Simulation summary

InGaZnO4 in the amorphous phase, O atom (bonded to 3 In and 1 Zn; 3.75 Å from the defect) at interstitial H (charge -1; as H on metal; nearest metals In at 1.8 Å, In at 2.0 Å, Ga at 2.7 Å, Zn at 2.7 Å and Zn at 3.0 Å) by DFT-r2SCAN (remark: such values missed their lab check; a learned potential made the glass; usually not the lowest form at this charge; includes a lasting rearrangement of the glass) => C_Q(¹⁷O) -1.80 MHz, asymmetry ηQ of the quadrupole coupling tensor 0.51